Task: estimate the B3LYP-D4/C-PCM with no outer waters result for [Fe(C2H7O7P2)(H2O)5]⁺ in aqueous solution (octahedral, quintet, ligand bound by 1 phosphoryl O, protonated at alcohol O and phosphoryl O ×3; ligand, in any protonation state: 1-hydroxyethane-1,1-diphosphonate).
Answer: iron–phosphoryl O bond length 2.034 Å, distance from Fe to the nearest coordinated water oxygen 2.171 Å and d_max(Fe–OH2) 2.191 Å